formula  case  theory  remark  result
F/Si(100) at a coverage of 13.5 atoms/nm² (starting from the clean p(2×2) buckled-dimer surface)  one impact of a neutral 15 eV Ar atom, along the surface normal, aiming point 0.1 Å from the uppermost Si atom, trajectory missing F 0.8 Å above the top by 1.30 Å and F 0.6 Å above the top by 1.50 Å, 0 K slab, depth d > 0 below the host's highest atom, d < 0 above it  r2SCAN molecular dynamics  one trajectory, not a mean  projectile depth in the 75.4 fs snapshot -2.18 Å; projectile depth in the 96.4 fs snapshot -2.76 Å; projectile depth in the 117.4 fs snapshot -3.34 Å
amorphous SiO2 with free OH at a surface density of 1.4 groups/nm²  one impact of a neutral 50 eV Ar atom, 30° from the surface normal, b = 1.65 Å from O (0.6 Å below top) and b = 1.90 Å from Si (1.2 Å below top), T_slab = 0 K, depth below the uppermost host atom, negative above  r2SCAN molecular dynamics  one trajectory, not a mean; a learned potential made the glass  projectile depth in the 0.8 fs snapshot -2.71 Å; projectile depth in the 5 fs snapshot -2.15 Å; projectile depth in the 9.2 fs snapshot -1.58 Å; projectile depth in the 13.5 fs snapshot -1.03 Å; projectile depth in the 17.8 fs snapshot -0.49 Å; projectile depth in the 22.3 fs snapshot 0.01 Å